Simulation summary

Crystal  Symmetry  Method  Main peak of electron energy loss by TDDFT [eV]
Mg3SeS2  P-3m1, no. 164  time-dependent r²SCAN  17.8
Mg2Si  Fm-3m  time-dependent r²SCAN  13.2
Al2MgSi2  P-3m1, no. 164  time-dependent r²SCAN  15.3
vacancy-ordered double perovskite Cs2WCl6  Fm-3m  time-dependent r²SCAN  23.2
KNb4O5F  P4/mmm  time-dependent r²SCAN  26.7
PtSi3P2  P1  time-dependent r²SCAN  19.8
Mg3WN4  Pmn21  time-dependent LDA  18.6
Heusler GaMnRu2  Fm-3m, no. 225  time-dependent r²SCAN  25.8
BiRbSiS4  P2_1/c, no. 14  time-dependent r²SCAN  18.3
VSrS3  Cmc2_1, no. 36  time-dependent r²SCAN  19.1
CoFeB3  Cmcm, no. 63  time-dependent r²SCAN  24.7
MoTiN2  Pmmn, no. 59  time-dependent r²SCAN  27.5
FeMn2B2  P4/mbm, no. 127  time-dependent r²SCAN  25.3
rhombohedral germanium selenide  -  time-dependent r²SCAN  17.1
GaNi2S3  Cc, no. 9  time-dependent r²SCAN  20.2
Ir3NdB2  P6/mmm, no. 191  time-dependent r²SCAN  31.5